Compound & Space group & Case & Theory & Remark & Result & expt. \\
\hline
Nb2VSi6 & C222 & (001) surface, 6.5 Å film & DFT-PBEsol & - & work function φ 4.0 eV & - \\
InAlS3 & R3c & (11-20) surface, 9.4 Å film & PBE0@PBE & - & ionization potential 7.2 eV & - \\
ordered GaP0.25As0.75 & Amm2 & neutral phosphorus interstitial, 32 atoms per supercell & DFT-PBE & doubtful & net magnetic moment of the simulation cell (spin only) 0.330 Bohr magnetons; maximum local spin moment 0.046 Bohr magnetons & - \\
Ni2PdSb4 & C2/m & - & DFT-PBE & - & calculated Eg 0.0 eV & - \\
InBP2 & - & (11-20) thin film, approximately 7 Å thick, indexed in the ordered unit cell, with Sb on the outermost P sites & DFT-PBE & - & calculated Eg 0.4 eV & - \\
SrCu2Ga & R-3m & (11-20) slab, slab thickness = 4.2 Å & DFT-r2SCAN & - & work function φ 3.2 eV & - \\
Ru2N & R-3m & - & DFT-PBEsol & - & mean density of states in a window of roughly ±0.2 eV centred on EF 1.008 states/eV per atom; mean Fermi speed 4.613 10⁵ m/s & - \\
ordered InGa0.5Al0.5O3 & R3 & neutral vacant aluminum site, 40 atoms per supercell & DFT-PBEsol & - & average outward movement of the atoms coordinating the defect site 0.194 Å; maximum host-atom displacement 0.233 Å & - \\
Sc2Te3 & R-3m & - & MACE-MPA-0+D3(BJ) (machine-learned potential) & - & formation energy from the elements -1.2 eV atom⁻¹ & - \\
rock-salt PbSe & - & - & DFT-r2SCAN & - & polycrystalline P-wave velocity 3.339 km s⁻¹; transverse sound velocity vt of the polycrystalline aggregate 1.894 km s⁻¹; Debye temperature ΘD from the average sound velocity 202.9 K & longitudinal speed of sound = 3200 m/s (300 K, ultrasonic pulse-echo), transverse speed of sound = 1750 m/s (300 K, ultrasonic pulse-echo), Debye temperature = 138 K (cubic, single crystal) \\
GeSSe & P3m1 & two-dimensional (2D) nanosheet, thickness 1 layer & HSE03 & doubtful & EA 5.4 eV & - \\
AgCuZn2 & P4/mmm & (110) slab, slab thickness = 6.4 Å & DFT-PBE & - & surface energy γ 1.0 J/m² & - \\